According to r2SCAN meta-GGA, BaCuF5 (No. 12) has a first-neighbor distance r(Cu–F) of 1.86 Å and a first-neighbor distance r(Ba–F) of 2.71 Å. According to r2SCAN+rVV10, Rb3NbBr6 (P21/c) has a first-neighbor distance r(Nb–Br) of 2.64 Å and a first-neighbor distance r(Rb–Br) of 3.27 Å. According to r2SCAN meta-GGA, Pr3Sn (No. 221) has a dNN(Pr–Pr) of 3.53 Å and a first-neighbor distance r(Pr–Sn) of 3.53 Å. At the r2SCAN meta-GGA level, As2P (No. 1) shows a first-neighbor distance r(As–P) of 2.35 Å. At the r2SCAN meta-GGA level, Ca2PdGa12 (No. 123) shows a dNN(Ga–Ga) of 2.44 Å, a first-neighbor distance r(Pd–Ga) of 2.56 Å and a first-neighbor distance r(Ca–Ga) of 3.19 Å. According to r2SCAN+rVV10, Y(OH)2Cl (No. 11) has a first-neighbor distance r(O–H) of 0.97 Å, a first-neighbor distance r(Y–O) of 2.32 Å and a first-neighbor distance r(H–Cl) of 2.45 Å. At the r2SCAN+U level, Rb3BiNp2O9 (P-3m1) shows a first-neighbor distance r(Np–O) of 2.02 Å, a first-neighbor distance r(Bi–O) of 2.34 Å and a first-neighbor distance r(Rb–O) of 3.04 Å. At the r2SCAN meta-GGA level, Ti4Nb4Al (No. 69) shows a dNN(Ti–Ti) of 2.76 Å, a dNN(Nb–Nb) of 2.78 Å, a first-neighbor distance r(Ti–Nb) of 2.82 Å and a first-neighbor distance r(Ti–Al) of 2.83 Å. At the r2SCAN meta-GGA level, Hf3VPd12 (No. 123) shows a first-neighbor distance r(Hf–Pd) of 2.77 Å, a dNN(Pd–Pd) of 2.77 Å and a first-neighbor distance r(V–Pd) of 2.77 Å. According to r2SCAN meta-GGA, PbHgHF6 (No. 1) has a first-neighbor distance r(H–F) of 1.03 Å, a first-neighbor distance r(Hg–F) of 2.20 Å and a first-neighbor distance r(Pb–F) of 2.21 Å. At the r2SCAN meta-GGA level, Sr6N3HCl2 (No. 164) shows a first-neighbor distance r(Sr–N) of 2.60 Å, a first-neighbor distance r(Sr–H) of 2.85 Å and a first-neighbor distance r(Sr–Cl) of 3.12 Å. At the r2SCAN meta-GGA level, TiTaRhIr (No. 119) shows a first-neighbor distance r(Ta–Rh) of 2.74 Å, a first-neighbor distance r(Ti–Ir) of 2.74 Å and a first-neighbor distance r(Ti–Rh) of 2.74 Å. According to r2SCAN+U+rVV10, Rb2CuHgBr6 (No. 14) has a first-neighbor distance r(Cu–Br) of 2.44 Å, a first-neighbor distance r(Hg–Br) of 2.51 Å and a first-neighbor distance r(Rb–Br) of 3.44 Å. According to r2SCAN meta-GGA, BaMgAl (No. 139) has a first-neighbor distance r(Mg–Al) of 2.89 Å and a first-neighbor distance r(Ba–Al) of 3.67 Å. At the r2SCAN meta-GGA level, YbCoGeH (P4/nmm) shows a first-neighbor distance r(Yb–H) of 2.25 Å and a first-neighbor distance r(Co–Ge) of 2.31 Å. At the r2SCAN meta-GGA level, Hf6IrAl2 (P-62m) shows a first-neighbor distance r(Hf–Ir) of 2.66 Å and a first-neighbor distance r(Hf–Al) of 2.94 Å. At the r2SCAN meta-GGA level, Sc2Pd (P-62m) shows a first-neighbor distance r(Sc–Pd) of 2.58 Å. At the r2SCAN+rVV10 level, BaPtBiAs (No. 63) shows a first-neighbor distance r(Pt–As) of 2.45 Å, a first-neighbor distance r(Pt–Bi) of 2.83 Å and a first-neighbor distance r(Ba–As) of 3.38 Å. According to r2SCAN meta-GGA, Ti4Ta2Ge3C3 (No. 15) has a first-neighbor distance r(Ti–C) of 2.13 Å, a first-neighbor distance r(Ta–C) of 2.14 Å and a first-neighbor distance r(Ti–Ge) of 2.71 Å. According to r2SCAN meta-GGA, ordered Mg0.5Zn0.5Rh (No. 225) has a first-neighbor distance r(Mg–Rh) of 2.63 Å and a first-neighbor distance r(Rh–Zn) of 2.63 Å. At the r2SCAN meta-GGA level, Fe5Pd6Pt (Immm) shows a first-neighbor distance r(Fe–Pd) of 2.62 Å and a first-neighbor distance r(Fe–Pt) of 2.70 Å. At the r2SCAN+rVV10 level, RbAc5Te8 (No. 82) shows a first-neighbor distance r(Ac–Te) of 3.33 Å and a first-neighbor distance r(Rb–Te) of 3.49 Å. According to r2SCAN meta-GGA, HfCrGe2 (No. 55) has a first-neighbor distance r(Cr–Ge) of 2.48 Å, a dNN(Ge–Ge) of 2.50 Å and a first-neighbor distance r(Hf–Ge) of 2.75 Å. At the r2SCAN meta-GGA level, La3Pd2Ge3 (No. 63) shows a dNN(Ge–Ge) of 2.48 Å, a first-neighbor distance r(Pd–Ge) of 2.57 Å, a first-neighbor distance r(La–Pd) of 3.09 Å and a first-neighbor distance r(La–Ge) of 3.16 Å. According to r2SCAN meta-GGA, V6Sn2C (P-62m) has a first-neighbor distance r(V–C) of 2.20 Å and a first-neighbor distance r(V–Sn) of 2.78 Å. At the r2SCAN meta-GGA level, NiCu14Au (Amm2) shows a dNN(Cu–Cu) of 2.50 Å, a first-neighbor distance r(Cu–Au) of 2.55 Å and a first-neighbor distance r(Ni–Cu) of 2.55 Å. At the r2SCAN+rVV10 level, RbLiUSe3 (No. 63) shows a first-neighbor distance r(Li–Se) of 2.51 Å, a first-neighbor distance r(U–Se) of 2.85 Å and a first-neighbor distance r(Rb–Se) of 3.44 Å. At the r2SCAN+rVV10 level, La6Bi3Sb2Te (No. 12) shows a first-neighbor distance r(La–Sb) of 3.24 Å, a first-neighbor distance r(La–Bi) of 3.26 Å and a first-neighbor distance r(La–Te) of 3.30 Å. At the r2SCAN meta-GGA level, La2Co2SnSi (No. 99) shows a first-neighbor distance r(Co–Si) of 2.43 Å, a first-neighbor distance r(Co–Sn) of 2.65 Å and a first-neighbor distance r(La–Co) of 2.93 Å. At the r2SCAN meta-GGA level, ZrRu3B (No. 221) shows a first-neighbor distance r(Ru–B) of 2.05 Å and a first-neighbor distance r(Zr–Ru) of 2.90 Å. At the r2SCAN+U level, CrSO4·3H2O (No. 9) shows a first-neighbor distance r(H–O) of 0.97 Å, a first-neighbor distance r(S–O) of 1.48 Å and a first-neighbor distance r(Cr–O) of 2.03 Å. At the r2SCAN meta-GGA level, La4O3N (No. 65) shows a first-neighbor distance r(La–N) of 2.56 Å and a first-neighbor distance r(La–O) of 2.59 Å.